Simulation summary

Pbam Bi2Al4O9(100) on I4/mmm Bi2O2Se(103) was studied in r2SCAN+rVV10, where its W_sep equals 0.41 J/m^2, its smallest cross-interface atomic separation equals 2.16 Å and its interface dipole barrier equals -0.53 eV.
Within r2SCAN+rVV10, hexagonal Ti2AlC(0001) on top of B2 VTc(110) is found to have a W_sep of 5.31 J/m^2, a smallest cross-interface atomic separation of 2.58 Å and a contact potential difference (CPD) of -0.03 eV.
Within r2SCAN with HSE06 band edges, the Ti3Co/amorphous HfO2 interface (remark: a learned potential made the glass; doubtful) is found to have a barrier height ΦBp of 4.334 eV.
Within r2SCAN+rVV10, B2 YAg(110) on top of cubic YPd3(110) is found to have a W_sep of 3.55 J/m^2, a smallest cross-interface atomic separation of 2.67 Å and a contact potential difference (CPD) of -1.03 eV.
Within r2SCAN+rVV10, rhombohedral PdCoO2(01-12) on top of orthorhombic KO(110) is found to have a smallest cross-interface atomic separation of 1.94 Å and an interface dipole barrier of 2.71 eV.
Within r2SCAN+rVV10 with HSE06 band edges, the antimonene/ZnPS3 vdW heterojunction is found to have a ΔEc (antimonene relative to ZnPS3) of -0.030 eV.
Within r2SCAN+rVV10 with HSE06 band edges, cubic GaP(111)B covered by hexagonal La(0001) (remark: this method failed a lab check: a barrier's change between two metals on one substrate) is found to have a barrier height ΦBn of 1.33 eV and a barrier height ΦBp of 0.88 eV.
RuGa/3C-SiC(001) was studied in r2SCAN with HSE06 band edges (remark: this method failed its lab check), where its barrier height ΦBn equals 1.45 eV and its barrier height ΦBp equals 0.78 eV.
the tetragonal ZnGeAs2(100)/cubic GaP(100) heterojunction, fit 2 was studied in r2SCAN+rVV10 with dielectric-dependent hybrid r2SCAN band edges (remark: not checked against measurements), where its ΔEv (ZnGeAs2 relative to GaP) equals 0.63 eV and its ΔEc (ZnGeAs2 relative to GaP) equals -0.70 eV.
Within r2SCAN+rVV10 with HSE06 band edges, orthorhombic TcP3(100) covered by C15 YRh2(111) (remark: this method failed a lab check: a barrier's change between two metals on one substrate) is found to have a barrier height ΦBn of 0.33 eV and a barrier height ΦBp of 0.62 eV.
a Sb(0001) contact to 1L PtS2 was studied in r2SCAN+rVV10 with HSE06 band edges (remark: this method failed a lab check: a barrier's change between two contacts, against spectra), where its barrier height ΦBn equals 0.429 eV and its barrier height ΦBp equals 2.221 eV.
P in place of As at the interface of Al0.25Ga0.75As on GaAs(001) (1.56×10¹⁴ per cm²) was studied in r²SCAN, where its interface segregation energy with respect to a bulk-like site in GaAs equals -0.03 eV, its interface segregation energy with respect to a bulk-like site in Al0.25Ga0.75As equals 0.00 eV, its solute energy within Al0.25Ga0.75As referenced to that within GaAs equals -0.03 eV and its shift of the VBO and CBO (Al0.25Ga0.75As − GaAs) equals 0.00 eV.